Within LAK on r2SCAN geometries, an H atom (neighbours Zn at 1.58 Å (which has 3 O), Zn at 1.75 Å (3 O); nearest O at 2.56 and 2.75 Å) at interstitial H (charge -1; as H on metal; nearest metals Zn at 1.6 Å, Zn at 1.8 Å, Ga at 3.2 Å, Ga at 3.4 Å and Zn at 3.5 Å) in amorphous Ga-Zn oxide (Ga:Zn = 1:2) (remark: such values missed their lab check, which had only other elements; a learned potential made the glass; usually not the lowest form at this charge; includes a lasting rearrangement of the glass) is found to have a ²H quadrupole coupling constant C_Q of 0.074 MHz and a quadrupole asymmetry parameter η of 0.30.